Calculated properties

aqueous conversion of [TiO(HPO4)(H2O)4] (distorted octahedral, singlet, ligand bound by 1 phosphoryl O, protonated at phosphoryl O) to [Ti(HPO4)(OH)2(H2O)2] (octahedral, singlet, ligand bound by 2 phosphoryl O, protonated at phosphoryl O), balanced by liquid water; ligand, in any protonation state: phosphate by ωB97M-V/SMD//B3LYP-D4 with no outer waters (remark: not checked against measurements) -> standard free energy change ΔG° at 25 °C -9.3 kJ/mol
Ta(HN(CH3)2)(N(CH3)2)(NH2) adsorbed on N-terminated ε-TaN(10-11) by rev-vdW-DF2 (remark: this method missed its lab check) -> formation energy (reference phases: Ta(s), CH4(g), NH3(g), H2(g)) -0.11 eV
cobalt (#194), (0001) cleavage with Sn replacing Co atoms at the fracture plane, 1 Sn per 4 primitive in-plane unit cells (planar density 4.78 × 10¹⁴ cm⁻²), electrically neutral cell, fracture plane between layers initially 1.98 Å apart by PBEsol -> unrelaxed E_sep (opening δ = 0.25 Å) 0.368 J/m^2, unrelaxed E_sep (opening δ = 0.45 Å) 0.923 J/m^2, unrelaxed E_sep (opening δ = 0.51 Å) 1.104 J/m^2, unrelaxed E_sep (opening δ = 0.65 Å) 1.521 J/m^2, unrelaxed E_sep (opening δ = 0.9 Å) 2.196 J/m^2, unrelaxed E_sep (opening δ = 1.4 Å) 3.155 J/m^2
crystalline Si3Ge (P-4m2) with 7.5×10²⁰ cm⁻³ of Al impurities at 6.25% Ge-site occupancy, ordered-alloy model without spin-orbit coupling, periodic arrangement of neutral dopant atoms, undoped bulk r2SCAN cell dimensions by LAK on r²SCAN geometries (remark: not checked against measurements) -> rms hole–defect scattering matrix element of the dopant multiplied by supercell volume Ω, for q = 0.57 Å⁻¹ at 0.32 eV from the valence band maximum 83 eV Å³